[r2SCAN] AlInP₂ (P-4m2), Al-site Fe: distance from the Fe atom to its nearest neighbour, P (charge 0) = 2.35 Å, displacement of the Fe atom from the lattice site (charge 0) = 0.00 Å, distance from the Fe atom to its nearest neighbour, P (charge -1) = 2.35 Å, displacement of the Fe atom from the lattice site (charge -1) = 0.00 Å, distance from the Fe atom to its nearest neighbour, P (charge -2) = 2.32 Å, displacement of the Fe atom from the lattice site (charge -2) = 0.01 Å